Computed values

reaction SiH* → H* + Si* on Sc/Si-terminated ScSi(010) (axes c < a < b)
functional: RPBE//rev-vdW-DF2
remark: not checked against measurements; the program warned about an electronic state
energy change of the surface reaction, each species adsorbed on its own: -0.25 eV

wurtzite aluminum nitride, (Li(Al)–B(Al)) defect complex, most stable geometry for each charge state
functional: HSE
remark: not checked against measurements
change in defect formation energy at -1.5% volumetric strain under hydrostatic deformation, charge state 0: -125 meV
change in defect formation energy at +1.5% volumetric strain under hydrostatic deformation, charge state 0: 110 meV
ΔE_form (-2% biaxial strain, (001) plane, q = 0): -192 meV
ΔE_form (+2% biaxial strain, (001) plane, q = 0): 90 meV
E_form(ε = -1%) − E_form(ε = 0), uniaxial σ ∥ [100], q = 0, lowest-energy orientation: -51 meV
E_form(ε = +1%) − E_form(ε = 0), uniaxial σ ∥ [100], q = 0, lowest-energy orientation: 2 meV

gas-phase proton-transfer reaction AlH(CH3)2 + HI → Al(CH3)2I + H2
functional: r2SCAN-D4//ωB97X-D3(BJ)
H(products) − H(reactants) at 298 K: -153.7 kJ/mol

gaseous InCl2(PH3)⁻, singlet, anion of: dichloro(phosphine)indium
functional: ωB97X-D3(BJ)
net atomic charge of indium in the Hirshfeld scheme: 0.02 e
algebraically smallest Hirshfeld charge of an individual chlorine atom: -0.50 e
most positive stockholder (Hirshfeld) charge of any Cl atom: -0.48 e
sum of Hirshfeld atomic charges over the phosphine ligand: -0.04 e

vapor-phase ligand metathesis of WF6 with Si2H6 giving WHF5 and SiH3SiH2F
functional: r2SCAN-D4//ωB97X-D3(BJ)
remark: not checked against measurements
H(products) − H(reactants) at 298 K: 70.0 kJ/mol

zinc-blende AlAs (F-43m), B on As's site, charge -2
functional: PBEsol (partly with r2SCAN force constants) + T-matrix
remark: not checked against measurements; the defect's scattering is probably a little low; a weak resonance can come from the cell's size
phonon-scattering resonance frequency f_res: 4.1 THz

stepped 4H-SiC(0001) surface with bilayer steps, H-terminated except at the reaction site, reaction H2(g) + Cl* → H* + HCl(g) (exchange with a surface group; the two bonds swap partners) at a surface C atom at a step's edge, H bonded to a neighbouring C, A = 2.62 nm² per cell
functional: HSE06-D3(BJ)//r2SCAN+rVV10 with a ωB97M-V cluster correction
remark: not checked against measurements
reactant adsorption energy (negative if bound): -0.07 eV

the gas-phase reaction Si(nPr)(OMe)3 + H2O → Si(nPr)(OH)(OMe)2 + MeOH
functional: r2SCAN-D4//PBE0-D3(BJ)
remark: not checked against measurements; the barrier from the reactants' complex may be much higher
enthalpy of activation, ΔH‡, at T = 298 K for a single step, with separated reactants as the zero of enthalpy: 82.9 kJ/mol

beta-silicon nitride, Ta(Si) center, spin-polarized, total moment 1 μB at charge state 0 and 0 μB at charge state -1
functional: HISS
remark: the spin is unsure
configuration coordinate displacement ΔQ for the 0/-1 transition: 2.53 amu^½ Å
maximum displacement of any atom between the q = 0 and q = -1 geometries: 0.15 Å

bare TiN(100), reaction Ru(dmbd)(CO)3 → Ru(dmbd)(CO)2* + CO* (Ru(dmbd)(CO)3 = tricarbonyl(2,3-dimethylbutadiene)ruthenium) at a full inhibitor layer of pyridine (bound by pyridine → C5H4N* + ½ H2; 4.5 per nm²), less one molecule per cell,, 1.78 nm² cell, gas at 10 Pa
functional: transition-state theory on r2SCAN+rVV10
remark: not checked against measurements; its electronic state is in doubt; the product can fall back, so it assumes a further step that takes 1 s; with estimated vibrations
log10 of the net rate per site in s⁻¹ at 150 °C, ignoring competing reactions: -18.4
log10 of the net rate per site in s⁻¹ at 250 °C, ignoring competing reactions: -18.0
log10 of the net rate per site in s⁻¹ at 350 °C, ignoring competing reactions: -17.7

first intermediate in the aqueous cleavage of the Zr-N bond of Zr(OH)3-NHZr(OH)3 (a cluster model of the oxidised surface of a nitride of Zr) by HF2⁻, 3 further explicit waters, etchant at 1 mol/L, a path on which the metal first binds the new group; at this point: with the bond whole and a new group other than water on the metal
functional: ωB97M-V/SMD//B3LYP-D4
Wiberg bond order between the central Zr and the leaving N: 0.43
IAO net charge q(Zr) of the central atom: 1.75 e
intrinsic atomic orbital (IAO) charge of the departing nitrogen: -0.97 e
Zr-F Wiberg bond order (new bond): 0.65

a vacancy of W in free-standing monolayer WS2 (2H) under 2% biaxial compression
functional: rev-vdW-DF2
remark: not checked against measurements
zero-charge defect formation energy, bcc tungsten metal reservoir: 6.57 eV
formation energy of the neutral defect under W-rich conditions: 6.57 eV
formation energy of the neutral defect under S-rich conditions: 4.12 eV

germanium-I, Ge(i) center, spin-polarized, total moment 0 μB at charge state +2 and 1 μB at charge state +1
functional: DD-r2SCAN
remark: one charge is never the lowest (negative U)
(2+/+) double donor level above the valence band: 0.62 eV
(2+/+) double donor level below the conduction band: 0.08 eV

amorphous mixed oxide of indium, gallium and zinc in the atomic proportions 2:1:3, In atom (neighbours O at 2.06, 2.10, 2.15, 2.18 and 2.21 Å; nearest metal Zn at 3.07 Å; 4.63 Å from the defect) at an O vacancy holding one H (charge 0; as H on metal; the missing O was bonded to 2 In and 2 Zn; nearest metals Zn at 1.9 Å, In at 2.0 Å, Zn at 2.0 Å, In at 2.5 Å and In at 3.5 Å)
functional: LAK on r2SCAN geometries
remark: a learned potential made the glass; it may ionize in a larger cell; this form is never the stable one in HSE06
s-projected atomic spin population (PAW sphere): 0.003 electrons
n_p↑ − n_p↓ within the atomic PAW sphere: -0.001 electrons
net spin of d character in the atom's projector augmented-wave sphere: 0.000 electrons

Ir/Ir via interface, fcc (001) on both sides, with 6.8 O atoms/nm² at the interface, stack order bottom → top, close-packed rows ∥
functional: PBEsol + SOC + Landauer transport
remark: the same calculation in r2SCAN missed its lab check on sharp joins of pure metals; an idealized interface
specific resistance: 0.425 fΩ m²
electron reflection coefficient R (mean): 45.2 %
area-normalised Landauer conductance, G/A: 1.062 ×10¹⁵ S/m²

breakup of the free FeO(OH)2⁻ ion into separated FeO(OH) and OH⁻ fragments
functional: ωB97M-V//ωB97X-D3(BJ)
remark: not checked against measurements; the double hybrid and the other functionals disagree; a ground state's spin is unsure
E_diss at 0 K: 3.94 eV

(-111) facet of monoclinic HfO2 bearing 2.3 terminal and 6.9 bridging chlorine atoms per square nanometer, reaction Cl* + MoOCl4 → MoOCl5* (bound by one of its O in the place of that Cl), cell footprint 1.31 nm²
functional: rev-vdW-DF2//r2SCAN+rVV10
remark: r2SCAN+rVV10 missed its lab check on barriers; includes the strain of a crowded layer
E_a from the adsorbed state: 0.89 eV
transition-state energy relative to the separated reactants: 0.37 eV

neutral Fe atom interacting with a neutral Pb atom in vacuum, lowest-energy electronic solution found
functional: scalar-relativistic r2SCAN
energy of the highest occupied orbital at an internuclear distance of 2.4 Å: -4.36 eV

amorphous InGaZnO4 of low density (4.75 g/cm³), In atom (bonded to 5 O; 3.04 Å from the defect) at interstitial H (charge -1; as a hydroxyl; nearest metals Ga at 2.3 Å, Zn at 2.4 Å, In at 2.6 Å, Zn at 2.9 Å and In at 3.0 Å)
functional: r²SCAN
remark: such values missed their lab check, which had only other elements; a learned potential made the glass; metals trap two of the electrons, and in HSE06 such forms are almost never as stable as charge +1
¹¹⁵In quadrupolar coupling constant C_Q: -145 MHz
quadrupole asymmetry parameter η: 0.30

gaseous AlMe(OMe)2, name: dimethoxo(methyl)aluminium
functional: CCSD(T)//ωB97X-D3(BJ)
remark: not checked against measurements; the ion is at best metastable
EA_ad: -0.03 eV
anion VDE: 0.92 eV

tetragonal (P42/nmc) ZrO2 with La on 6.25% of the cation sites and compensating vacancies on 1.56% of the O sites, clamped to the polar phase's (001) plane at -1% biaxial strain, in its own lowest orientation, one quasi-random Zr30La2O63 cell
functional: r²SCAN
remark: not checked against measurements
calculated band gap E_g (counting any defect levels): 4.38 eV

surface of dried amorphous SiO2, with exposed Si atoms under strain and 1.4 free OH per square nanometre, C atom (bonded to H and 2 C; one of 5 alike) of intact adsorbed benzaldehyde, 0.69 nm⁻² coverage
functional: HSE06 ΔSCF on r2SCAN+rVV10 geometries
remark: its lab check passed, but had no case like this; one small patch, and a learned potential made the glass; the surface is metastable, as it has a lower form; at best metastable, as a reacted form is lower; less sure, as electrons probably drifted into a level that the hole pulls down
BE(C 1s) relative to E_vac of the surface prior to adsorption (single-line experimental calibration): 291.33 eV

adsorbed CH2CNCH2 on Al/Rh-terminated RhAl(110)
functional: optB88-vdW//rev-vdW-DF2
remark: the same calculation in rev-vdW-DF2 missed its lab check
energy of formation from CH4(g), NH3(g) and H2(g): 3.75 eV

InP(110) clean surface, reaction Mg(C5H5)2(g) → MgC5H5* + C5H5* (dissociative adsorption; MgC5H5 goes to the P atom and C5H5 to the In atom) at two bonded surface atoms (bare In and bare P), cell cross-section 1.47 nm² parallel to the surface
functional: rev-vdW-DF2//r2SCAN+rVV10
remark: r2SCAN+rVV10 missed its lab check on barriers; a higher saddle may lie on the way; the saddle covers only part of the step; the saddle may be that of another motion
activation barrier from the adsorbed state: 0.91 eV
transition-state energy relative to the separated reactants: -0.12 eV
reverse barrier (from the adsorbed state): 0.78 eV
energetic span δE, max(E_j − E_i) with state j after state i: 0.91 eV

clean Cu(111) surface, RuO4 adsorbed on a full inhibitor layer of benzenethiol (bound by PhSH → C6H5S* + ½ H2; 5.4 per nm²), less one molecule per cell,, cell footprint 1.48 nm²
functional: rev-vdW-DF2//r2SCAN+rVV10
remark: not checked against measurements; it binds more strongly between the inhibitors; the adsorbed precursor is ionized, so this holds only at about one per cell
energy of molecular adsorption, with negative values meaning bound: -0.70 eV

hydrolytic scission, facilitated by aqueous H3PO4, of the silicon–nitrogen bond in SiH(NH2)2-NHSiH3 (a cluster representing hydrogen-rich nitride or polysilazane), plus 3 explicit H2O, etchant conc. 1 M, proceeding associatively
functional: ωB97M-V/SMD//B3LYP-D4
remark: this method missed its lab check
electronic energy of the reactant complex relative to the isolated reactants: -67.4 kJ/mol
ΔE_elec of TS1 (Si-O formation) vs. separated reactants: -64.7 kJ/mol
relative electronic energy of the first intermediate (adduct, separated reactants = 0): -103.4 kJ/mol
second-step (2 H transfers) transition-state electronic energy relative to the reactants at infinite separation: -70.2 kJ/mol
electronic energy of the addition intermediate Int2 relative to the separated-reactant asymptote: -149.1 kJ/mol
electronic energy of the third transition state (formation of the Si–O bond) with respect to the isolated reactants: -113.8 kJ/mol

InAs (F-43m), slip by 1/2[1-10] on (111), in the shuffle set, with 2×10²⁰ free holes per cm³
functional: PBEsol on r2SCAN geometries
remark: not checked against measurements
unstable stacking fault energy γ_usf with relaxation only normal to the slip plane: 744 mJ/m²

ZnS (zinc sulfide) (F-43m, cubic), inclusion of four hexagonally stacked layers on (111), both boundaries taken together
functional: HSE06 on r2SCAN geometries
remark: not checked against measurements
planar fault energy: 11.8 mJ/m²

Si(111) surface with each topmost Si atom bonded to one Cl atom, etch step (*Si)3SiCl + HF(g) → (*Si)3SiF + HCl(g) (HF replacing Cl), computational cell spanning 1.15 nm² in the surface plane
functional: r2SCAN+rVV10
remark: its k-points omit Γ, so the gap may be too wide
calculated initial thin-slab band gap including surface states: 1.33 eV
calculated electronic band gap of the thin slab in the transition structure, with surface states included: 1.33 eV
calculated thin-slab band gap including surface states after the reaction step and removal of any gaseous product: 1.33 eV

clean Pt(111) surface, surface Pt atom (bonded to 9 Pt, and to Ru of the adsorbate; 0.2 Å above the adsorbate-free surface's top heavy atom) beside the adsorbed product of the step RuCp2 → C10H9Ru* + H* (RuCp2 dissociates at a C-H bond of a ring), 0.94 nm⁻² coverage
functional: r2SCAN on r2SCAN+rVV10 geometries
remark: the program warned about the relaxation's electronic state; the product may have lower forms
initial-state Bader charge of Pt (no core hole): -0.06 e
Bader charge on Pt in the core-hole state, including the charge of the hole: -0.01 e

amorphous Ga2O3, O atom (neighbours Ga at 1.85 Å (which has 4 O), Ga at 1.89 Å (4 O), Ga at 2.05 Å (5 O); 3.57 Å from the defect) at an O vacancy (charge 0; the missing O was bonded to 2 Ga; nearest metals Ga at 1.3 Å, Ga at 1.6 Å, Ga at 3.0 Å, Ga at 3.5 Å and Ga at 3.7 Å)
functional: r2SCAN ΔSCF
remark: not checked against measurements; a learned potential made the glass; includes a lasting rearrangement of the glass
O 1s BE shift vs. mean O BE of the defect-free film: -0.24 eV

a-Ta2O5 terminated by OH at an areal density of 4.7 nm⁻², band of the O-H stretch of OH bonded to Ta (3 modes per cell), cell covering 1.3 square nanometres
functional: GGA-PBEsol
remark: not checked against measurements; one small patch, and a learned potential made the glass
surface-normal component of the infrared intensity per cell: 200 km/mol